Calculated properties

crystal & symmetry & theory & formation energy [eV atom⁻¹] \\
\hline
GaFe$_6$Si & #123 & DFT-r2SCAN & -0.1 \\
ordered Mg$_{0.5}$Zn$_{0.5}$Ga & #123 & DFT-r2SCAN & 0.0 \\
BiSn$_2$Pt$_9$ & #123 & DFT-r2SCAN & -0.2 \\
CoGe2 & Cmce & DFT-r2SCAN & 0.0 \\